DFT results

According to HSE06 ΔSCF on r2SCAN+rVV10 geometries, a surface Ti atom (bonded to 5 O, and to O of the adsorbate; 1.6 Å below the adsorbate-free surface's top heavy atom; one of 2 alike) beside reacted MeSO3H (split into CH3O3S (on Ti) and H (on O)) on hydroxylated anatase TiO2 (001) facet with 4.7 singly coordinated OH groups per nm² (areal coverage of 0.78 per square nanometer) (remark: its lab check passed, but had no case like this; the real surface's full reconstruction is left out; other products may be lower; less sure for a transition metal in a compound) has a Ti 2p3/2 relative binding energy (substrate line set to zero) of 0.06 eV.